Calculations on MnGaSi (space group P4/nmm) with r2SCAN yield an atomic volume of 12.1 Å^3/atom.

Calculations on GdSnN (space group No. 129) with MACE-MPA-0 (machine-learned potential) yield an atomic volume of 22.3 Å^3/atom.

Calculations on Sr2SnPbSi (space group Pm) with r2SCAN+SOC yield an atomic volume of 31.2 Å^3/atom.

With PBEsol, we obtain for GaInNAs (space group Pmn21) an atomic volume of 18.6 Å^3/atom.

With LC-ωPBE, we obtain for MgVO2 (space group C2/m) an atomic volume of 9.6 Å^3/atom.

With MACE-MPA-0 (machine-learned potential), we obtain for LaSe2 (space group No. 71) (+1.5% (010) biaxial strain) an atomic volume of 30.2 Å^3/atom.

With HSE06, we obtain for FeNiP (space group No. 189) (remark: doubtful) an atomic volume of 11.8 Å^3/atom.

With LDA, we obtain for RbKNaF3 (space group No. 44) an atomic volume of 17.2 Å^3/atom.